* POI₃ (Pmn2₁), +1.5% strain along the [001] axis, no transverse cell relaxation: HSE06+D3 mean distance to the nearest neighbour 2.036 Å, shortest distance from I to its first shell of neighbours 2.410 Å, longest distance from I to its first shell of neighbours 2.908 Å
* TaCoAgAl (F4̄3m), lattice parameters set to TaRuAgAl values: r2SCAN mean distance to the nearest neighbour 2.733 Å, mean distance from the Co site to its 8 nearest neighbours 2.733 Å
* TiIr₂Ge (Fm3̄m), lattice parameters set to FeIr₂Ge values: r2SCAN mean distance to the nearest neighbour 2.624 Å, mean distance from the Ti site to its 8 nearest neighbours 2.624 Å
* Fe₆ZrGe₄ (R3̄m), magnetic moments in a 120° arrangement: PBEsol mean distance to the nearest neighbour 2.448 Å
* In₂TiBr₂I₄ (C2/m), lattice parameters set to In₂ZrBr₂I₄ values: HSE06 mean distance to the nearest neighbour 2.808 Å, mean distance from the Ti site to its 6 nearest neighbours 2.669 Å
* D022 Pd₃In, +3% strain along the [100] axis, no transverse cell relaxation: r2SCAN mean distance to the nearest neighbour 2.793 Å, shortest distance from Pd to its first shell of neighbours 2.789 Å, longest distance from Pd to its first shell of neighbours 2.962 Å
* LaCuAuSn₂ (I4̄m2), lattice parameters set to LaCuAuGe₂ values: r2SCAN mean distance to the nearest neighbour 2.689 Å, mean distance from the Sn site to its 5 nearest neighbours 2.544 Å
* Np₂Ni₂In (P4/mbm), +3.6% strain along the [110] axis, no transverse cell relaxation: PBEsol (remark: not the ground state) mean distance to the nearest neighbour 2.741 Å, shortest distance from In to its first shell of neighbours 2.763 Å, longest distance from In to its first shell of neighbours 2.825 Å
* BaCrSe₃ (Pm3̄m), lattice parameters set to BaMoSe₃ values: PBEsol mean distance to the nearest neighbour 2.696 Å, mean distance from the Cr site to its 6 nearest neighbours 2.490 Å
* CaLaAgS2Se (Cmcm), on the lattice of PbLaAgS2Se: HSE06 mean distance to the nearest neighbour 2.684 Å, mean distance from the Ca site to its 8 nearest neighbours 3.183 Å
* Pd₈Sn₃Pb (Pm), -3% strain along the [100] axis, no transverse cell relaxation: r2SCAN mean distance to the nearest neighbour 2.692 Å, shortest distance from Pd to its first shell of neighbours 2.663 Å, longest distance from Pd to its first shell of neighbours 3.237 Å
* RbYS2 (R-3m), +3.6% shear strain between [11-20] and [0001]: r2SCAN mean distance to the nearest neighbour 2.881 Å, shortest distance from Y to its first shell of neighbours 2.757 Å, longest distance from Y to its first shell of neighbours 2.783 Å
* Pt2Ni2AgRu3 (I4mm), on the lattice of Pt2Ni2CuRu3: r2SCAN mean distance to the nearest neighbour 2.583 Å, mean distance from the Ag site to its 12 nearest neighbours 2.638 Å
* V₃Co₂ (P4/mmm), lattice parameters set to V₃Ru₂ values: PBEsol mean distance to the nearest neighbour 2.563 Å, mean distance from the Co site to its 8 nearest neighbours 2.563 Å
* Mg₇Bi₂ (P3̄1m), lattice parameters set to In₇Bi₂ values: r2SCAN mean distance to the nearest neighbour 3.340 Å, mean distance from the Mg site to its 12 nearest neighbours 3.402 Å
* PtPdSi₂ (P2₁/m), (100) biaxial strain, ε∥ = -3%, ε⊥ = 0: r2SCAN mean distance to the nearest neighbour 2.405 Å, shortest distance from Pd to its first shell of neighbours 2.405 Å, longest distance from Pd to its first shell of neighbours 2.879 Å
* Cs2InBiI6 (R3), on the lattice of Rb2InBiI6: HSE06 mean distance to the nearest neighbour 3.271 Å, mean distance from the Cs site to its 6 nearest neighbours 4.061 Å
* YGeNO₂ (I2₁2₁2₁), lattice parameters set to YTiNO₂ values: HSE06 mean distance to the nearest neighbour 2.027 Å, mean distance from the Ge site to its 6 nearest neighbours 1.982 Å
* NbMoWSSe₅ (Cm), (001) biaxial strain, ε∥ = +3.6%, ε⊥ = 0: r2SCAN+D3(BJ) mean distance to the nearest neighbour 2.519 Å, shortest distance from Se to its first shell of neighbours 2.555 Å, longest distance from Se to its first shell of neighbours 2.630 Å
* CdZn₃O₄ (Cm), lattice parameters set to MgZn₃O₄ values: r2SCAN mean distance to the nearest neighbour 1.945 Å, mean distance from the Cd site to its 4 nearest neighbours 2.112 Å
* Cs₃SbF₆ (R3), lattice parameters set to Rb₃SbF₆ values: HSE06 mean distance to the nearest neighbour 2.353 Å, mean distance from the Cs site to its 6 nearest neighbours 2.911 Å
* SrPb₄Se₄S (Immm), (100) biaxial strain, ε∥ = -3%, ε⊥ = 0: HSE06 mean distance to the nearest neighbour 2.978 Å, shortest distance from Se to its first shell of neighbours 2.979 Å, longest distance from Se to its first shell of neighbours 3.051 Å
* Cr₅Ir (P4/mmm), (001) biaxial strain, ε∥ = +3%, ε⊥ = 0: PBEsol (remark: doubtful) mean distance to the nearest neighbour 2.483 Å, shortest distance from Cr to its first shell of neighbours 2.439 Å, longest distance from Cr to its first shell of neighbours 2.901 Å
* orthorhombic GeS (Pnma), [010], [001] shear strain component = +5.4%: r2SCAN+rVV10 mean distance to the nearest neighbour 2.403 Å, shortest distance from S to its first shell of neighbours 2.403 Å, longest distance from S to its first shell of neighbours 2.443 Å